Computed values

- WS2 (2H polytype, P63/mmc) containing 7.7×10²⁰ V atoms per cm³ on 4.17% of its W lattice sites, layered bulk, periodic dopants (q = 0), undoped r2SCAN+rVV10 cell, w/o SOC: HSE06 on r²SCAN+rVV10 geometries (remark: not checked against measurements) energy of the VBM above the Fermi level for the undoped host at the same hole concentration, assuming rigid bands 0.454 eV, rigid-band DOS at E_F of the host at the same p-type carrier concentration 2.9e+21 per eV per cm³
- methylated a-SiO2 representing SiOCH, with surface densities of 2.8 nm⁻² for Si-CH3 and 1.4 nm⁻² for OH, reaction O-H* + butanal → O-(butanal·H)*, lateral cell area: 1.45 nm²: optB88-vdW//r²SCAN+rVV10 (remark: r2SCAN+rVV10 missed its lab check on barriers; one patch of a glass that a learned potential made; the slab may have a lower form) energy barrier with respect to the adsorbed state 1.61 eV, ΔE_TS (vs. separated reactants) 0.60 eV
- N on O's site in a stack of amorphous Al2O3 between Mo(110) electrodes with 6.2 more O per nm², within the amorphous Al2O3 layer, d = 9.0 Å from the electrode's outermost plane, interface 1, 3 Al neighbours, 8.9×10¹³ cm^-2: HSE06 hybrid DFT (remark: one site in one model; a lone defect's would differ; not checked against measurements) defect formation energy for electrons exchanged with the electrode Fermi level, with respect to N2 and O2 molecules 3.93 eV
- non-crystalline InGaZnO4 formed by cooling at 270 kelvin per picosecond, Zn atom (bonded to 4 O; 2.68 Å from the defect) at interstitial H (charge +1; as a hydroxyl; nearest metals Zn at 2.2 Å, Ga at 2.4 Å, Zn at 2.6 Å, Zn at 2.7 Å and In at 2.7 Å): HSE06 on r²SCAN geometries (remark: such values missed their lab check; a learned potential made the glass) ⁶⁷Zn quadrupole coupling constant (C_Q) 23.3 MHz
- Si/Ti-terminated (131) surface of C54-structured TiSi2 containing one F-on-Si point defect at a depth of 2.8 Å, unit cell with a < b < c: BEEF-vdW on rescaled rev-vdW-DF2 geometries (remark: the same calculation in rev-vdW-DF2 missed its lab check on pure metals) formation energy of substitutional F on the Si site relative to HF(g) − 1/2 H2(g) and Si(s) 1.96 eV, E_seg (vs. equivalent site 4.6 Å deep, negative when this site is preferred) -0.10 eV
- amorphous In-Ga-Zn-O (In:Ga:Zn = 1:4:1), O atom (neighbours Ga at 1.82 Å (which has 4 O), Ga at 1.85 Å (3 O), Ga at 2.02 Å (5 O); 2.91 Å from the defect) at an O vacancy (charge +1; the missing O was bonded to 1 In and 2 Ga; nearest metals Ga at 1.7 Å, In at 2.2 Å, Ga at 2.7 Å, In at 3.4 Å and Ga at 3.4 Å): r2SCAN meta-GGA (remark: a learned potential made the glass; this form is never the stable one in HSE06) integrated s spin density within the atom's PAW sphere 0.008 electrons, p component of the local spin magnetization in the PAW sphere 0.033 electrons
- amorphous In-Ga-Zn-O (In:Ga:Zn = 3:1:1), In atom (bonded to 5 O; to 6 O without the defect; 2.33 Å from the defect) at an O vacancy (charge +2; the missing O was bonded to 3 In; nearest metals In at 2.1 Å, In at 2.2 Å, In at 2.3 Å, In at 3.2 Å and In at 3.3 Å): r2SCAN meta-GGA (remark: such values missed their lab check, which had only other elements; a learned potential made the glass) indium-115 quadrupolar coupling C_Q -243 MHz, quadrupolar asymmetry 0.33
- atomic H adsorbed on Rh(111) precovered with 2.5 acac per nm², 1.57 nm² cell, acac: acetylacetonate: RPBE//rev-vdW-DF2 (remark: the same calculation in rev-vdW-DF2 missed its lab check on clean surfaces) formation energy w.r.t. H2 gas -0.32 eV